Computed values

At the rigid-ion Morse (force field) level, ilmenite-type CaSnO$_3$ (uniaxially strained by -3% along [11-20], zero transverse strain) (remark: without LO-TO splitting) shows a highest zone-center phonon of 761 cm-1.
According to r2SCAN, corundum-type V2O3 (space group R-3c) (remark: without LO-TO splitting) has a highest zone-center phonon of 570 cm-1.